Calculated properties

When the 193Ir Mössbauer effect in tetragonal ScIr2Ga (P4/mmm) is calculated with r²SCAN, the Ir Mössbauer ΔE_Q is -2.25 mm/s, the electric field gradient V_zz at Ir is -14.6 ×10²¹ V/m² and the electric field gradient asymmetry η at the iridium nucleus is 0.00.

When tetragonal CrPd5Au2 (I4/mmm) is calculated with r²SCAN, the electric field gradient V_zz at Au is 9.49 ×10²¹ V/m² and the electric field gradient asymmetry η at the gold nucleus is 0.24.

When FeNiPdPt (I-4m2) is calculated with r²SCAN with spin–orbit coupling, the μ_orb of Pd (spins ∥ a) is 0.017 Bohr magnetons and the μ_orb of Pt (spins ∥ a) is 0.113 Bohr magnetons.

When the 197Au Mössbauer effect in trigonal BaYAu2Ge2 (P-3m1) is calculated with r²SCAN, the Au Mössbauer ΔE_Q is 3.66 mm/s, the electric field gradient V_zz at Au is 34.5 ×10²¹ V/m² and the electric field gradient asymmetry η at the gold nucleus is 0.00.

When orthorhombic Dy2NpN4 (Pbam) is calculated with r²SCAN (remark: 4f levels left out), the ΔE_f with SOC is -1.794 eV atom⁻¹.

We ran r²SCAN with spin–orbit coupling on orthorhombic CrRhAs2 (Pmn2_1) and found that its magnetocrystalline anisotropy constant is 0.25 MJ/m³, its magnetocrystalline anisotropy energy is 0.10 meV per magnetic atom, its μ₀H_a is 1.3 T, its magnetic hardness parameter κ is 1.18 and its BH_max limit is 45 kJ/m³.

We ran r²SCAN on cubic AgNi5Se8 (F-43m) and found that its Curie-Weiss temperature θ_CW is -153 K, its spin-wave stiffness is 2760 meV Å² and its exchange stiffness is 5.6 pJ/m.

We ran r²SCAN on trigonal KLiTiF6 (P312) and found that its root-mean-square displacement of K along one axis at 298 K is 0.148 angstrom, its root-mean-square displacement of Li along one axis at 298 K is 0.153 angstrom, its root-mean-square displacement of Ti along one axis at 298 K is 0.118 angstrom and its root-mean-square displacement of F along one axis at 298 K is 0.157 angstrom.

When ZrCo2Ga5 (I4/mmm) is calculated with r²SCAN with spin–orbit coupling, the m_L(Zr) with spins along the c direction is 0.002 Bohr magnetons, the m_L(Co) with spins along the c direction is 0.019 Bohr magnetons, the μ_orb of Zr (spins ∥ a) is 0.000 Bohr magnetons and the μ_orb of Co (spins ∥ a) is 0.018 Bohr magnetons.

We ran r²SCAN on tetragonal Ni2RhIr (I-4m2) and found that its electric field gradient V_zz at Rh is -0.19 ×10²¹ V/m², its electric field gradient asymmetry η at the rhodium nucleus is 0.42, its electric field gradient V_zz at Ir is 0.82 ×10²¹ V/m², its electric field gradient asymmetry η at the iridium nucleus is 0.26, its size of the Ir NMR quadrupolar coupling C_Q is 16.1 MHz and its highest Ir NQR frequency is 8.14 MHz.

We ran r²SCAN on rhombohedral SrNi2Ir (R3m) and found that its luminous transmittance T_lum for a 10 nm thin film is 28 %.

We ran r²SCAN on glassy Fe73Si5B8P14 (at.%) (remark: a learned potential made the glass) and found that its Young's modulus E is 151.657 GPa.

When tetragonal Mg2IrIn (P4/mmm) is calculated with r²SCAN, the size of the Ir NMR quadrupolar coupling C_Q is 378 MHz and the highest Ir NQR frequency is 189 MHz.

We ran HSE06 with spin–orbit coupling on 4H-Ge (P63/mmc) and found that its S_undoped(300 K) is -467 uV/K, its S_undoped(600 K) is -309 uV/K and its S_undoped(900 K) is -253 uV/K.

We ran r²SCAN on the 193Ir Mössbauer spectrum of NpIrAl4Si2 (P4/mmm) and found that its Ir Mössbauer ΔE_Q is 1.76 mm/s, its electric field gradient V_zz at Ir is 11.3 ×10²¹ V/m² and its electric field gradient asymmetry η at the iridium nucleus is 0.23.

We ran HSE06 on a N-on-W antisite defect in hexagonal ZnWN2 (P6_3/mmc) and found that its trap level E_t − E_v (0/-) is 0.05 eV, its trap depth E_c − E_t (0/-) is 0.91 eV, its trap level E_t − E_v (-/2-) is 0.06 eV, its trap depth E_c − E_t (-/2-) is 0.90 eV, its trap level E_t − E_v (2-/3-) is 0.46 eV and its trap depth E_c − E_t (2-/3-) is 0.50 eV.

We ran r²SCAN+rVV10 on hexagonal AgTe2 (P6_3/mmc) and found that its luminous transmittance T_lum for a 10 nm thin film is 59 %.

When tetragonal Sc6NiRu (I4/mmm) is calculated with r²SCAN, the interstitial electron count per f.u. is 0.21.

When hexagonal Zr2Co3Cu (P6_3/mmc) is calculated with r²SCAN with spin–orbit coupling, the m_L(Zr) with spins along the c direction is -0.011 Bohr magnetons and the μ_orb of Zr (spins ∥ a) is -0.020 Bohr magnetons.

When hexagonal Zr6FeAg2 (P-62m) is calculated with r²SCAN with spin–orbit coupling, the m_L(Fe) with spins along the c direction is 0.018 Bohr magnetons.

We ran r²SCAN on Sr2IrB10 (Pbam) and found that its electric field gradient V_zz at Ir is -28.2 ×10²¹ V/m² and its electric field gradient asymmetry η at the iridium nucleus is 0.69.

When F substituting for O in tetragonal LaAuO (P4/nmm) (in the growth that favours it most) is calculated with r²SCAN with HSE06 band edges (remark: further charges may be stable; The perfect crystal gains by a distortion that a defect or a carrier set off in another calculation, so it is probably unstable at 0 K, and these numbers are for the undistorted form; Its formation energy is below zero at every Fermi level, so either the crystal takes up this defect in bulk, or a competing phase that would limit it isn't listed), the formation energy in the +1 charge state with the Fermi level at the valence band maximum is -0.58 eV and the formation energy in the 0 charge state with the Fermi level at the valence band maximum is -0.21 eV.

When Fm-3m Ir2P (110) on a Pbca ZnAs (010) substrate is calculated with r²SCAN+rVV10 with HSE06 band edges (remark: this method failed a lab check: a barrier's change between two metals on one substrate), the electron barrier height is 0.95 eV and the hole barrier height is -0.04 eV.

We ran r²SCAN+rVV10 with HSE06 band edges on Gd on La's site in LaBi3Te6 (P21/m) (in the growth that favours it most) and found that its formation energy in the +1 charge state with the Fermi level at the valence band maximum is 0.24 eV and its formation energy in the 0 charge state with the Fermi level at the valence band maximum is 0.12 eV.